Simulation summary

Q: What does WC give for AlGa2ScO6 in R-3?
A: The hole effective mass (harmonic mean over directions) is 2.352 m₀.

Q: What does r2SCAN meta-GGA give for ordered Mg0.75Zn0.25Se in R-3m?
A: The hole effective mass (harmonic mean over directions) is 0.610 m₀.

Task: estimate the BEEF-vdW result for Zn5CaO6 in C222.
Answer: hole effective mass (harmonic mean over directions) 1.077 m₀

Q: What does DFT (PBEsol) give for PtPdCs4H4 in Cmmm?
A: The hole effective mass (harmonic mean over directions) is 0.785 m₀, the maximum phonon frequency at Γ (simulation cell) is 1972 cm-1, the excess enthalpy over a mechanical mixture of I4/mmm Cs2PdH2 and I4/mmm Cs2PtH2 is -0.389 meV/atom, the arithmetic mean of the Voigt and Reuss shear moduli is 4.62 GPa, the Young's modulus (Voigt–Reuss–Hill average) is 12.57 GPa and the ν (Hill average) is 0.360.

Task: estimate the DFT (PBEsol) result for ordered Si0.3Ge0.7 in R3m (remark: doubtful: the gap is so narrow that the bands may be inverted).
Answer: hole effective mass (harmonic mean over directions) 0.077 m₀

Q: What does r2SCAN meta-GGA give for In2YCsI2Br4 in P1 (remark: doubtful)?
A: The hole effective mass (harmonic mean over directions) is 1.023 m₀.

Q: What does DFT (PBEsol) give for Cs2InGaH4 in Amm2?
A: The hole effective mass (harmonic mean over directions) is 0.234 m₀, the arithmetic mean of the Voigt and Reuss shear moduli is 7.50 GPa, the Young's modulus (Voigt–Reuss–Hill average) is 19.60 GPa, the ν (Hill average) is 0.306 and the speed of sound (longitudinal, polycrystalline) is 2.586 km s⁻¹.

Task: estimate the r2SCAN meta-GGA result for In3BP3Sb in Amm2.
Answer: hole effective mass (harmonic mean over directions) 0.119 m₀